Computed values

Within DFT (r2SCAN), tetragonal GaRhNiLaAs (P4/nmm) is found to have a La 5d electron count per atom (filled states) of 2.1, a centre of gravity of the occupied La 5d states with respect to the Fermi energy of -2.75 eV, a La 4f electron count per atom (filled states) of 0.2, a centre of gravity of the occupied La 4f states with respect to the Fermi energy of -1.86 eV, a Ni 3d electron count per atom (filled states) of 8.9 and a centre of gravity of the occupied Ni 3d states with respect to the Fermi energy of -1.70 eV. Within DFT (r2SCAN), monoclinic Sc6BS5 (C2/m) is found to have a heat of formation of -1.93 eV/atom. Within DFT (r2SCAN), hexagonal GaNbPt2 (P63/mmc) is found to have an optical absorption per unit volume of a small spherical particle in water between 400 and 700 nm of 7.9 μm²/μm³ and an optical absorption per unit volume of a small spherical particle in water between 700 and 1350 nm of 3.0 μm²/μm³. Within r2SCAN+rVV10 shifted to the HSE06 gap, C11H17CoNO7S2 (C2/c) is found to have a direct absorption onset at α = 1 μm⁻¹ of 3.48 eV, a computed absorption onset relative to the band gap of 0.00 eV, a direct absorption onset at α = 10 μm⁻¹ of 3.82 eV, an α_dir(589 nm) of 0.00 per μm and a maximum theoretical PV efficiency for a 0.5-micrometer-thick absorber (direct absorption only) of 0.9 %. Within DFT (r2SCAN), BaCaRu2Ge2 (P4mm) is found to have a mean atomic volume of 23.6 A^3/atom. Within DFT (r2SCAN), monoclinic Mg2K2O3 (P21/c) is found to have a density of states effective mass for electrons of 0.40 m0, a CB effective density of states at room temperature of 6.4e+18 cm⁻³, a splitting between the lowest and second-lowest conduction bands of 2.67 eV, a hole mass of 7.5 m0, a hole DOS mass mdh of 13 m0 and a hole effective density of states (Nv) at room temperature of 1.1e+21 cm⁻³. monoclinic Ca3Rb2Br8 (C2/m) was studied in r2SCAN+rVV10, where its computed electronic band gap equals 5.13 eV. monoclinic MoPdSr2O6 (C2/m) was studied in DFT (r2SCAN), where its single-crystal elastic constant C44 equals 78.2 GPa, its single-crystal elastic constant C55 equals 15.5 GPa, its single-crystal elastic constant C66 equals 19.6 GPa, its single-crystal elastic constant C15 equals -6.6 GPa, its single-crystal elastic constant C25 equals -4.6 GPa and its single-crystal elastic constant C35 equals 7.0 GPa.